Compound; Symmetry; System; Method; Ionization energy [eV]
Ga2GeO4(010) surface; No. 40; top layer a half-occupied layer of O, then Ge, from the bulk band edges; r²SCAN; 7.8
MgCaBaF6(10-10) surface; No. 163; top layer Mg (out of CaMg), then 2 F, 2 F, Ca (out of CaMg) and 2 F, from the bulk band edges; r²SCAN; 8.8
indium oxide fluoride(111) surface; No. 70; top layer a half-occupied layer of F, then In, from the bulk band edges; r²SCAN; 8.6
lanthanum(III) molybdate(001) surface; No. 113; top layer O, then Mo, from the bulk band edges; HSE; 9.7
Cd2HgTe2Se(100) surface; No. 36; top layer Cd, then Te, from the bulk band edges; HSE; 5.7
Zn2Ba2O2TeSe(11-20) surface; No. 156; top layer Zn2Ba2O2TeSe, then Zn2Ba2O2TeSe, from the bulk band edges; HSE; 4.1
NiMg2SrF8(010) surface; No. 65; top layer F, then F and SrMg2NiF4, from the bulk band edges; r2SCAN+U; 7.9
Ag2FeGeSe4; Pmn21; (010) surface, ending in Ag2Se2 over FeGeSe, from the bulk band edges; HSE; 5.7